Computed values

We ran r2SCAN+D3(BJ) on monoclinic Ga₆Te₃SeS₂ in Cm and found that its hole mass (harmonic mean over directions) is 0.424 m_e.
When Ca2In2S5 in P-3m1 is calculated with r2SCAN+D3(BJ), the hole mass (harmonic mean over directions) is 0.744 m_e.
We ran r2SCAN on tetragonal FrLiZnPo₂ in I-4m2 and found that its hole mass (harmonic mean over directions) is 0.302 m_e.
We ran r2SCAN+rVV10 on monoclinic RuAg₂O₂F₄ in C2/m and found that its hole mass (harmonic mean over directions) is 1.870 m_e.